compound  symmetry  system  functional  result
niobium tungsten oxide NbWO4  Cmmm  ε = +1.5% along [100], all other strain components zero  PET-OMAD-S (machine-learned potential)  strain energy E_s 5.350 meV/atom; applied uniaxial stress (σ > 0 for tension) 9.839 GPa
ordered W0.5Mo0.5Ru3  P-6m2  -0.75% [1-100] uniaxial strain  PET-OMAD-S (machine-learned potential)  strain energy E_s 0.846 meV/atom; applied uniaxial stress (σ > 0 for tension) -2.699 GPa
ordered HfW0.5Mo1.5N3  P3m1  -1.6% [0001] uniaxial strain  PET-OMAD-S (machine-learned potential)  strain energy E_s 4.092 meV/atom; applied uniaxial stress (σ > 0 for tension) -7.961 GPa
LiCrTiO4 (lithium chromium titanate)  Imma  +2.4% equibiaxial strain in (010)  MACE-MPA-0 (machine-learned potential)  strain energy E_s 7.564 meV/atom; average of the two in-plane principal stresses (tension taken as positive) 4.684 GPa